amorphous In-Ga oxide (In:Ga = 1:5), Ga atom (bonded to 4 O; to 5 O without the defect; 2.93 Å from the defect) at interstitial H (charge +1; as a hydroxyl; nearest metals Ga at 2.4 Å, Ga at 2.6 Å, Ga at 2.9 Å, Ga at 2.9 Å and In at 3.1 Å)
functional: HSE06 on r2SCAN geometries
remark: such values missed their lab check; a learned potential made the glass; includes a lasting rearrangement of the glass
quadrupole coupling C_Q of ⁷¹Ga: 23.8 MHz